Simulation summary

isolated Ge⁰–Hf⁰ atom pair, pair energy minus the sum of the isolated-atom energies, lowest state found by scalar-relativistic r2SCAN (remark: not checked against measurements; lacks spin-orbit coupling, which matters here) => interaction energy (1 Å apart) 174.3 eV, interaction energy (1.1 Å apart) 110.1 eV, interaction energy (1.2 Å apart) 69.82 eV, interaction energy (1.3 Å apart) 44.41 eV, interaction energy (1.4 Å apart) 28.21 eV, interaction energy (1.5 Å apart) 17.64 eV
isolated Cs⁰–Re⁰ atom pair, pair energy minus the sum of the isolated-atom energies, lowest state found by scalar-relativistic Hartree-Fock (remark: not checked against measurements; lacks spin-orbit coupling, which matters here) => interaction energy (2 Å apart) 8.772 eV, interaction energy (2.2 Å apart) 5.316 eV, interaction energy (2.4 Å apart) 3.592 eV, interaction energy (2.6 Å apart) 2.580 eV, interaction energy (2.8 Å apart) 1.782 eV, interaction energy (3 Å apart) 1.190 eV
isolated Si⁰–La⁰ atom pair, pair energy minus the sum of the isolated-atom energies, lowest state found by scalar-relativistic r2SCAN (remark: not checked against measurements) => interaction energy (0.25 Å apart) 8256.6 eV, interaction energy (0.3 Å apart) 5484.5 eV, interaction energy (0.35 Å apart) 3724.0 eV, interaction energy (0.4 Å apart) 2596.6 eV, interaction energy (0.45 Å apart) 1875.5 eV, interaction energy (0.5 Å apart) 1398.9 eV
an isolated pair of neutral Br and Mo atoms, lowest electronic state found, relative to the separate atoms by scalar-relativistic PBE0 (remark: not checked against measurements) => interaction energy (0.3 Å apart) 9209.9 eV, interaction energy (0.35 Å apart) 6138.7 eV, interaction energy (0.4 Å apart) 4285.1 eV, interaction energy (0.45 Å apart) 3121.2 eV, interaction energy (0.5 Å apart) 2243.9 eV, interaction energy (0.6 Å apart) 1200.7 eV
isolated Zr⁰–Sn⁰ atom pair, pair energy minus the sum of the isolated-atom energies, lowest state found by scalar-relativistic Hartree-Fock (remark: not checked against measurements) => interaction energy (2.2 Å apart) 2.018 eV, interaction energy (2.4 Å apart) 0.364 eV
an isolated pair of neutral F and Co atoms, lowest electronic state found, relative to the separate atoms by scalar-relativistic MP2 (remark: not checked against measurements) => interaction energy (0.4 Å apart) 951.6 eV, interaction energy (0.45 Å apart) 658.4 eV, interaction energy (0.5 Å apart) 463.7 eV, interaction energy (0.6 Å apart) 244.4 eV, interaction energy (0.7 Å apart) 138.4 eV, interaction energy (0.8 Å apart) 82.12 eV
isolated Ar⁰–Br⁰ atom pair, pair energy minus the sum of the isolated-atom energies, lowest state found by scalar-relativistic ωB97M-V (remark: not checked against measurements) => interaction energy (1.8 Å apart) 6.979 eV, interaction energy (2 Å apart) 3.454 eV, interaction energy (2.2 Å apart) 1.652 eV, interaction energy (2.4 Å apart) 0.754 eV, interaction energy (2.6 Å apart) 0.318 eV, interaction energy (2.8 Å apart) 0.113 eV
isolated Xe⁰–Pt⁰ atom pair, pair energy minus the sum of the isolated-atom energies, lowest state found by scalar-relativistic PBE0 (remark: not checked against measurements) => interaction energy (0.4 Å apart) 8899.9 eV, interaction energy (0.45 Å apart) 6211.2 eV, interaction energy (0.5 Å apart) 4492.1 eV, interaction energy (0.6 Å apart) 2511.9 eV, interaction energy (0.7 Å apart) 1454.0 eV, interaction energy (0.8 Å apart) 872.4 eV
isolated Cl⁰–Ba⁰ atom pair, pair energy minus the sum of the isolated-atom energies, lowest state found by scalar-relativistic Hartree-Fock (remark: not checked against measurements) => interaction energy (0.6 Å apart) 971.2 eV, interaction energy (0.7 Å apart) 591.1 eV, interaction energy (0.8 Å apart) 386.7 eV, interaction energy (0.9 Å apart) 264.0 eV, interaction energy (1 Å apart) 183.9 eV, interaction energy (1.1 Å apart) 127.9 eV
an isolated pair of neutral Cl and Hg atoms, lowest electronic state found, relative to the separate atoms by scalar-relativistic r2SCAN (remark: not checked against measurements) => interaction energy (2.2 Å apart) -1.064 eV
isolated Co⁰–Ni⁰ atom pair, pair energy minus the sum of the isolated-atom energies, lowest state found by scalar-relativistic CCSD(T) (remark: not checked against measurements) => interaction energy (0.6 Å apart) 605.0 eV, interaction energy (0.7 Å apart) 336.5 eV, interaction energy (0.8 Å apart) 197.5 eV, interaction energy (0.9 Å apart) 119.0 eV, interaction energy (1.1 Å apart) 41.63 eV, interaction energy (1.2 Å apart) 24.58 eV
an isolated pair of neutral Os and Pb atoms, lowest electronic state found, relative to the separate atoms by scalar-relativistic PBE0 (remark: not checked against measurements; lacks spin-orbit coupling, which matters here) => interaction energy (2 Å apart) 1.669 eV, interaction energy (2.2 Å apart) -1.644 eV, interaction energy (2.4 Å apart) -2.664 eV